Calculated properties

Within DFT (PBEsol), Cs2NaInBr6 [Fm-3m] is found to have a mean atomic volume of 34.0 A^3/atom. Cd3MnSe4 [R3m] was studied in HSE12s (remark: not the ground state), where its mean atomic volume equals 28.3 A^3/atom. NbNiSi [P4/nmm] was studied in DFT (r2SCAN), where its mean atomic volume equals 13.5 A^3/atom. HgSTeZn [I212121] (-0.75% uniaxial strain along [001]) was studied in Stillinger-Weber (force field), where its mean atomic volume equals 26.4 A^3/atom.